Simulation summary

LAK run on MgSe3TeZn3 in Cm, #8 (remark: doubtful: it includes the strain energy of another functional's geometry) finished: energy of mixing from Zn4Se3Te and Mg4Se3Te in the Cm structure = 6.370 meV/atom